With rev-vdW-DF2, we obtain for α-PbSnF$_{4}$ (space group P4/nmm) a ΔH$_{f}$ of -2.40 eV atom⁻¹. With DFT-r2SCAN, we obtain for a (211)-oriented Ni4 Pt5 surface (space group I4/mmm) a specific surface energy of 2.00 J/m2. With DFT-r2SCAN, we obtain for a (001)-oriented Al1 Ga3 Zr3 surface (space group C2/m) a work function Φ of 4.72 eV. With optB86b-vdW, we obtain for As1 Hg1 (space group P$\bar{3}$m1) a V/N of 27.5 Å³/atom. Calculations on CaCu5-type YFe5 (space group P6/mmm) with DFT-r2SCAN yield a ρ of 6.82 g/cm³, an E$_{compound}$ − E$_{competing}$ phases of 21 meV per atom, a cohesive energy E$_{c}$ of 4.57 eV atom⁻¹ and an electronic density of states at the Fermi level N(E$_{F}$) of 0.81 per eV per atom. Calculations on the point defect $\mathrm{P_{Si}}$ in orthorhombic antiperovskite Sr$_{3}$SiO with a hydrogen-like model (on r²SCAN+rVV10's band mass) (remark: a hydrogen-like estimate) yield a donor level below the CBM (HSE06) of 0.00 eV and a HSE06 energy separation between the deepest defect level and the nearest band edge of 0.00 eV. Calculations on a (14$\bar{5}$0)-oriented Al1 H6 Li3 surface (space group R$\bar{3}$) with DFT-r2SCAN yield a specific surface energy of 0.49 J/m2. Calculations on Ge16 Mg31 Tl1 (space group I$\bar{4}$3m) with B3LYP yield a calculated energy gap of 0.00 eV. With r²SCAN+rVV10, we obtain for Ag3 Bi1 Te4 (space group P2/m) a ρ of 7.53 g/cm³, an E$_{compound}$ − E$_{competing}$ phases of 73 meV per atom, a cohesive energy E$_{c}$ of 2.82 eV atom⁻¹ and an electronic density of states at the Fermi level N(E$_{F}$) of 0.04 per eV per atom. With r²SCAN+rVV10, we obtain for VCl3·6H2O (space group R-3c) an area-weighted mean surface energy from the Wulff construction of 0.27 J/m2, a fractional area of the dominant set of symmetry-equivalent faces on the Wulff polyhedron of 58 %, an equilibrium crystal shape (ECS) flatness of 1, an elongation of the crystal's equilibrium form of 1.09, a particle sphericity from the Wulff construction of 0.902 and a nanoparticle formation energy (size 5 nm) of -1.197 eV atom⁻¹. Calculations on a (011)-oriented orthorhombic Fe$_{3}$B surface with RPBE yield a RPBE adsorption energy of N of -0.71 eV. Calculations on Mo1 O6 Sr4 (space group R$\bar{3}$c) with DFT-r2SCAN yield a V/N of 15.1 Å³/atom. Calculations on ScTe5 (space group Cmcm) with DFT-r2SCAN yield a formation energy E$_{f}$ of the most favorable swap defect between two different elements of 1.61 eV. Calculations on perovskite GdGaO$_{3}$ with DFT-HSE06 yield a calculated smallest direct band-gap energy E$_{g}$,dir of 5.85 eV. Calculations on a (211)-oriented Ir3Ge7-type Mo$_{3}$Sb$_{7}$ surface with DFT-r2SCAN yield a specific surface energy of 0.93 J/m2. With DFT-r2SCAN, we obtain for S1 Se7 Zn8 (space group F$\bar{4}$3m) a K$_{0}$ of 67 GPa. Calculations on Ga5 In1 N6 (space group P3m1) with DFT-r2SCAN yield a ΔH$_{f}$ of -0.53 eV atom⁻¹. With DFT-r2SCAN, we obtain for Ge1 O4 Sr2 (space group I4/mmm) (NM calculation) a calculated smallest direct band-gap energy E$_{g}$,dir of 3.96 eV. Calculations on Ba$_{2}$GdNbO$_{6}$ double perovskite (space group I4/m) with DFT-r2SCAN yield a ρ of 6.71 g/cm³, an E$_{compound}$ − E$_{competing}$ phases of -56 meV per atom and a cohesive energy E$_{c}$ of 6.50 eV atom⁻¹. Calculations on As1 Ga1 Sr1 (space group P3m1) with DFT-r2SCAN yield a ρ of 4.94 g/cm³, an E$_{compound}$ − E$_{competing}$ phases of 136 meV per atom and a cohesive energy E$_{c}$ of 3.34 eV atom⁻¹. Calculations on the point defect $\mathrm{V_{O}}^{0}$ in lithium niobate-type MgTiO$_{3}$ (μ_O at the O-rich limit) with DFT-HSE06 yield an E$_{f}$ of 6.28 eV. With DFT-r2SCAN, we obtain for the point defect $\mathrm{V_{Si}}^{0}$ in O4 Pb1 Si1 Sr1 (space group P2$_{1}$2$_{1}$2$_{1}$) (μ_Si at the Si-rich limit) an E$_{f}$ of 12.03 eV. Calculations on CaCu2O2 (space group I41/amd) with r²SCAN+U+rVV10 yield a K$_{0}$ of 98 GPa. Calculations on an isolated Ag solute atom in B1 Co5 Si2 (space group I4/mcm) with DFT-r2SCAN yield a solution enthalpy ΔH$_{sol}$ of silver of 2.48 eV, a dissolution energy of silver at saturation of 2.48 eV and an Ag-induced volume change per dopant atom of 7.7 Å³.